Calculated properties

formula; symmetry; system; functional; result
Y6ScInN8; P2/m; +1% biaxial strain in the (001) plane, other dimensions held; optB88-vdW; calculated minimum direct band gap 0.527 eV
Si4Ge3C; #215; -; GFN1-xTB (tight binding); cell volume per atom 19 Å³/atom